compound & symmetry & system & theory & remark & result \\
\hline
eta-Mn3N2 & I4/mmm & (110) surface, 5.9 Å film & r2SCAN & not the ground state & ⟨d$_{NN}$⟩ 1.988 Å; slab thickness d between the centres of the outermost atoms 4.244 Å; smallest interatomic separation 1.931 Å \\
Au5 Co1 In4(010) & No. 8 & slab thickness = 4.4 Å & PBEsol & - & ⟨d$_{NN}$⟩ 2.651 Å; slab thickness d between the centres of the outermost atoms 3.063 Å; smallest interatomic separation 2.509 Å \\
Ba1 Cu2 Ga1 S4(100) & No. 121 & slab thickness = 6.3 Å & r2SCAN & - & ⟨d$_{NN}$⟩ 2.346 Å; slab thickness d between the centres of the outermost atoms 5.729 Å; smallest interatomic separation 2.211 Å \\
D024 TiNi$_3$(0001) & - & slab thickness = 10.3 Å & r2SCAN & - & ⟨d$_{NN}$⟩ 2.458 Å; slab thickness d between the centres of the outermost atoms 8.172 Å; smallest interatomic separation 2.434 Å \\
Ir3 Se2 Te4(110) & No. 12 & slab thickness = 15.4 Å & r2SCAN & - & ⟨d$_{NN}$⟩ 2.529 Å; slab thickness d between the centres of the outermost atoms 15.09 Å; smallest interatomic separation 2.329 Å \\
Ru2AgCu3 & Amm2 & (010) surface, 5.0 Å film & PBEsol & - & ⟨d$_{NN}$⟩ 2.385 Å; slab thickness d between the centres of the outermost atoms 5.178 Å; smallest interatomic separation 2.182 Å \\
K2NiF4-type Ca$_2$SiO$_4$(100) & No. 139 & slab thickness = 8.9 Å & HSE06 & - & ⟨d$_{NN}$⟩ 1.928 Å; slab thickness d between the centres of the outermost atoms 7.309 Å; smallest interatomic separation 1.702 Å \\
CaTaGe & P4/nmm & (101) surface, 10.8 Å film & r2SCAN & - & ⟨d$_{NN}$⟩ 2.775 Å; slab thickness d between the centres of the outermost atoms 9.781 Å; smallest interatomic separation 2.581 Å \\
Co3 Cu1 Ni3(0001) & No. 176 & slab thickness = 10.0 Å & r2SCAN & - & ⟨d$_{NN}$⟩ 2.430 Å; slab thickness d between the centres of the outermost atoms 8.285 Å; smallest interatomic separation 2.413 Å \\
Ba1 F4 Ni1(010) & No. 36 & slab thickness = 14.4 Å & r2SCAN & - & ⟨d$_{NN}$⟩ 2.087 Å; slab thickness d between the centres of the outermost atoms 12.79 Å; smallest interatomic separation 1.937 Å \\
TiTaNbRh & F-43m & (110) surface, 8.9 Å film & r2SCAN & - & ⟨d$_{NN}$⟩ 2.666 Å; slab thickness d between the centres of the outermost atoms 6.994 Å; smallest interatomic separation 2.627 Å \\
Nb1 Se5 & No. 63 & 2D slab, 1-layer slab & r2SCAN+D3(BJ) & - & ⟨d$_{NN}$⟩ 2.509 Å; height difference Δz between the highest and lowest atoms 4.799 Å; length of lattice vector a 3.515 Å; lattice parameter b 12.50 Å \\
Hf1 Se2 & No. 166 & 2D slab, 1-layer slab & HSE06+D3 & - & ⟨d$_{NN}$⟩ 2.663 Å; height difference Δz between the highest and lowest atoms 3.114 Å; length of lattice vector a 3.743 Å \\
Ni4Zn & I4/m & (110) surface, 11.8 Å film & r2SCAN & - & ⟨d$_{NN}$⟩ 2.415 Å; slab thickness d between the centres of the outermost atoms 10.74 Å; smallest interatomic separation 2.353 Å \\
Mo4 Nb4 W3(110) & No. 12 & slab thickness = 4.4 Å & r2SCAN & - & ⟨d$_{NN}$⟩ 2.558 Å; slab thickness d between the centres of the outermost atoms 3.536 Å; smallest interatomic separation 2.496 Å \\
Rh1 Ta2 Zr2(101) & No. 139 & slab thickness = 13.0 Å & r2SCAN & - & ⟨d$_{NN}$⟩ 2.722 Å; slab thickness d between the centres of the outermost atoms 12.08 Å; smallest interatomic separation 2.576 Å \\
Mg2HgZn2Te5 & Imm2 & (100) surface, 4.4 Å film & HSE06 & - & ⟨d$_{NN}$⟩ 2.632 Å; slab thickness d between the centres of the outermost atoms 3.027 Å; smallest interatomic separation 2.573 Å \\
Ga1 Pt2 Sb1 Ti2(110) & No. 122 & slab thickness = 8.6 Å & r2SCAN & - & ⟨d$_{NN}$⟩ 2.537 Å; slab thickness d between the centres of the outermost atoms 7.036 Å; smallest interatomic separation 2.484 Å \\
C4 Mo1 Nb2 Ti1(100) & No. 119 & slab thickness = 6.6 Å & r2SCAN & - & ⟨d$_{NN}$⟩ 2.123 Å; slab thickness d between the centres of the outermost atoms 4.619 Å; smallest interatomic separation 2.011 Å \\
Co1 Mn1 Rh1 Ti1(110) & No. 216 & slab thickness = 4.2 Å & PBEsol & - & ⟨d$_{NN}$⟩ 2.398 Å; slab thickness d between the centres of the outermost atoms 2.270 Å; smallest interatomic separation 2.313 Å \\
Hf1 S6 Sn1 Ti1 & No. 8 & 2D slab, thickness of 2 layers & r2SCAN+D3(BJ) & - & ⟨d$_{NN}$⟩ 2.469 Å; height difference Δz between the highest and lowest atoms 8.903 Å; average interlayer spacing 5.888 Å \\
Al3 Co1 Ni1 Rh1(11$\bar{2}$0) & No. 156 & slab thickness = 8.2 Å & PBEsol & - & ⟨d$_{NN}$⟩ 2.442 Å; slab thickness d between the centres of the outermost atoms 6.421 Å; smallest interatomic separation 2.386 Å \\
MgY2Se3 & - & (001) film, about 9 Å thick (on the ordered crystal's own axes), with Dy for the outermost Y & PBEsol & - & ⟨d$_{NN}$⟩ 2.785 Å; height difference Δz between the highest and lowest atoms 5.859 Å \\
In3 Te1(001) & No. 62 & slab thickness = 9.7 Å & PBEsol & - & ⟨d$_{NN}$⟩ 3.038 Å; slab thickness d between the centres of the outermost atoms 8.284 Å; smallest interatomic separation 2.942 Å \\
ordered Ga$_{0.75}$Al$_{0.25}$P$_{0.25}$As$_{0.75}$(11$\bar{2}$0) & No. 156 & slab thickness = 7.9 Å & HSE06 & - & ⟨d$_{NN}$⟩ 2.391 Å; slab thickness d between the centres of the outermost atoms 6.476 Å; smallest interatomic separation 2.301 Å \\
Cs1 I3 Zn1(110) & No. 12 & slab thickness = 8.2 Å & HSE06 & - & ⟨d$_{NN}$⟩ 2.852 Å; slab thickness d between the centres of the outermost atoms 7.132 Å; smallest interatomic separation 2.540 Å \\
Ni2 Rh1 Te6(10$\bar{1}$0) & No. 162 & slab thickness = 5.8 Å & r2SCAN & - & ⟨d$_{NN}$⟩ 2.493 Å; slab thickness d between the centres of the outermost atoms 3.856 Å; smallest interatomic separation 2.462 Å \\
CaRuCoSi2 & I-4m2 & (100) surface, 12.0 Å film & r2SCAN & - & ⟨d$_{NN}$⟩ 2.444 Å; slab thickness d between the centres of the outermost atoms 10.21 Å; smallest interatomic separation 2.241 Å \\
As2 Mn3 O2 Sr2(100) & No. 139 & slab thickness = 5.8 Å & PBEsol & - & ⟨d$_{NN}$⟩ 2.265 Å; slab thickness d between the centres of the outermost atoms 3.985 Å; smallest interatomic separation 1.949 Å \\
Ca4 La1 Se5 & - & (001) slab, ~15 Å thick ({100} of the parent cubic lattice), outermost Ca replaced by Mg & PBEsol & - & ⟨d$_{NN}$⟩ 2.796 Å; height difference Δz between the highest and lowest atoms 11.81 Å; d$_{NN}$ between a substituted site and the rest of the film 2.640 Å \\
C1 Ge1 & No. 10 & 2D slab, thickness of 2 layers & rVV10 & - & ⟨d$_{NN}$⟩ 1.677 Å; height difference Δz between the highest and lowest atoms 9.758 Å; average interlayer spacing 6.345 Å \\
beta-RbCrCl$_3$(100) & - & slab thickness = 6.0 Å & HSE06 & not the ground state & ⟨d$_{NN}$⟩ 2.584 Å; slab thickness d between the centres of the outermost atoms 4.010 Å; smallest interatomic separation 2.375 Å \\